First-principles data

| Formula | System | Functional | Remark | d(Hf–O) between the attacked and leaving atoms [Å] | Distance between the attacked Hf and the N of the molecule [Å] | r(N_mol···H_transferred) [Å] | Interatomic distance between the departing O and the migrating H [Å] |
|---|---|---|---|---|---|---|---|
| non-crystalline Hf2Si2O5N2 | reaction Hf-O + NH3 → Hf-NH2 + H-O of one molecule with one Hf-O bond, at one 2.03 Å bond picked as typical, with the attacked Hf bonded to 5 O and 1 N, and the leaving O to 1 Si and 2 Hf at angles of 84° and 131° to the bond, with the molecule beside it, before it reacts | r2SCAN+rVV10 | a learned potential made the glass; other bonds change too | 2.06 | 3.16 | 1.02 | 1.87 |